First-principles data

Crystal & Symmetry & Case & experiment & Method & Remark & Result \\
\hline
WVS4 & - & sheet, +1.6% biaxial strain in its plane & - & DFT-PBEsol & - & lowest optical-branch frequency at the BZ center (negative for an imaginary mode) 144.4 cm^-1 \\
Cs$_{3}$NbAl$_{2}$Ge$_{3}$ & P$\bar{6}$2m & - & - & PET-OMat-S (machine-learned potential) & - & lowest optical-branch frequency at the BZ center (negative for an imaginary mode) 51.06 cm^-1 \\
AgHg2InSe4 & Cm & - & - & MACE-MPA-0 (machine-learned potential) & - & lowest optical-branch frequency at the BZ center (negative for an imaginary mode) 18.23 cm^-1 \\
RuCo$_{2}$PtSi$_{4}$ & R$\bar{3}$m & - & - & SevenNet-0 (machine-learned potential) & doubtful: it relaxed to a cell whose proportions differ from the given one's by over 8% & lowest optical-branch frequency at the BZ center (negative for an imaginary mode) 77.78 cm^-1 \\
GeCSe$_{4}$ & C2/m & - & - & DFT-PBEsol & - & lowest optical-branch frequency at the BZ center (negative for an imaginary mode) -104.6 cm^-1 \\
h-boron nitride & - & -1.5% isotropic strain within the (0001) plane & - & rev-vdW-DF2 & - & lowest optical-branch frequency at the BZ center (negative for an imaginary mode) 34.63 cm^-1 \\
Ga4AlP3As2 & Cm & - & - & GFN1-xTB (tight binding) & - & lowest optical-branch frequency at the BZ center (negative for an imaginary mode) 62.18 cm^-1 \\
3R-tantalum disulfide & R3m & under 2 GPa pressure & - & r2SCAN+D3(BJ) & - & lowest optical-branch frequency at the BZ center (negative for an imaginary mode) 238.6 cm^-1 \\
cubic SrTiO3 & Pm-3m & at 16 GPa & - & DFT (r2SCAN) & - & lowest optical-branch frequency at the BZ center (negative for an imaginary mode) 163.0 cm^-1 \\
BiSb3S2Te4 & R3m & - & - & PBE+D3(BJ) & - & lowest optical-branch frequency at the BZ center (negative for an imaginary mode) 20.54 cm^-1 \\
α-SnO & P4/nmm & +2% biaxial strain in the (001) plane & - & r2SCAN+rVV10 & - & lowest optical-branch frequency at the BZ center (negative for an imaginary mode) 111.5 cm^-1 \\
ordered Cd$_{0.5}$Mg$_{0.5}$V$_{2}$O$_{4}$ & F$\bar{4}$3m & - & - & SevenNet-l3i5 (machine-learned potential) & - & lowest optical-branch frequency at the BZ center (negative for an imaginary mode) -134.8 cm^-1 \\
ordered In$_{0.8}$Al$_{0.2}$Sb & Cm & - & - & PET-OMat-S (machine-learned potential) & - & lowest optical-branch frequency at the BZ center (negative for an imaginary mode) 33.35 cm^-1 \\
Mg5HgO6 & Cmmm & - & - & MACE-MPA-0 (machine-learned potential) & - & lowest optical-branch frequency at the BZ center (negative for an imaginary mode) 70.22 cm^-1 \\
Fe$_{2}$CoNi & P4/mmm & - & - & DFT-PBEsol & - & lowest optical-branch frequency at the BZ center (negative for an imaginary mode) 204.6 cm^-1 \\
Al$_{6}$P$_{5}$As & Cm & - & - & GFN1-xTB (tight binding) & - & lowest optical-branch frequency at the BZ center (negative for an imaginary mode) 72.80 cm^-1 \\
rock-salt HfC & Fm-3m & +1% biaxial strain in the (001) plane, other dimensions held & - & DFT-PBEsol & - & lowest optical-branch frequency at the BZ center (negative for an imaginary mode) 421.5 cm^-1 \\
MoZrSe4 & P-6m2 & +2% biaxial strain in the (0001) plane & - & rev-vdW-DF2 & - & lowest optical-branch frequency at the BZ center (negative for an imaginary mode) 20.66 cm^-1 \\
LiBiO$_{3}$ (lithium bismuthate) & R$\bar{3}$ & fixed LiNbO$_{3}$ cell & - & MACE-MPA-0 (machine-learned potential) & - & lowest optical-branch frequency at the BZ center (negative for an imaginary mode) 88.87 cm^-1 \\
Bi2Te2S & R-3m & +3.6% biaxial strain in the (0001) plane & - & r2SCAN+rVV10 & - & lowest optical-branch frequency at the BZ center (negative for an imaginary mode) 34.60 cm^-1 \\
Hf$_{2}$PtNiGe$_{2}$ & P$\bar{4}$m2 & - & - & SevenNet-l3i5+D3(BJ) (machine-learned potential) & - & lowest optical-branch frequency at the BZ center (negative for an imaginary mode) 88.46 cm^-1 \\
w-aluminum nitride & - & +2% isotropic strain within the (0001) plane & unstrained AlN (P63mc): electronic permittivity 4.6 & DFT-PBEsol & - & lowest optical-branch frequency at the BZ center (negative for an imaginary mode) 243.3 cm^-1; average high-frequency dielectric constant 4.620 \\
AlLuTa2O8 & P2 & - & - & MACE-MPA-0 (machine-learned potential) & - & lowest optical-branch frequency at the BZ center (negative for an imaginary mode) 84.64 cm^-1 \\
SnS (tin monosulfide) & P6$_{3}$mc & - & - & rev-vdW-DF2 & - & lowest optical-branch frequency at the BZ center (negative for an imaginary mode) 43.61 cm^-1 \\
ThCu$_{2}$Si$_{2}$ & I4/mmm & - & - & PET-OMat-S (machine-learned potential) & - & lowest optical-branch frequency at the BZ center (negative for an imaginary mode) 65.96 cm^-1 \\
MoSTe & R3m & under 4 GPa pressure & - & PBE+D3(BJ) & - & lowest optical-branch frequency at the BZ center (negative for an imaginary mode) 165.7 cm^-1 \\
γ-indium monoselenide & - & +1% isotropic strain within the (0001) plane & - & PET-MAD-S 1.6+D3(BJ) (machine-learned potential) & - & lowest optical-branch frequency at the BZ center (negative for an imaginary mode) 36.48 cm^-1 \\
LiC & Immm & +1.5% biaxial strain in the (001) plane & - & DFT-PBEsol & - & lowest optical-branch frequency at the BZ center (negative for an imaginary mode) 297.5 cm^-1 \\
NaSb & Fd-3m & - & - & PET-OMat-S (machine-learned potential) & - & lowest optical-branch frequency at the BZ center (negative for an imaginary mode) -109.0 cm^-1 \\
ScCdGe & P6$_{3}$mc & - & - & PET-OMAD-S (machine-learned potential) & - & lowest optical-branch frequency at the BZ center (negative for an imaginary mode) 53.88 cm^-1 \\
CoSe & P63/mmc & - & - & DFT-PBEsol & - & lowest optical-branch frequency at the BZ center (negative for an imaginary mode) 99.88 cm^-1 \\
ordered CaS$_{0.5}$Se$_{0.5}$ & P$\bar{6}$m2 & - & - & DFT (r2SCAN) & - & lowest optical-branch frequency at the BZ center (negative for an imaginary mode) 103.0 cm^-1 \\